Computed values

crystal	symmetry	theory	remark	energy of mixing from BeCu2SiSe4 and BeAu2SiSe4 in the I-42m structure [meV/atom]
BeCuAuSiSe4	I-4	optPBE-vdW	doubtful: the cell and its end members may not have kept one structure	8.105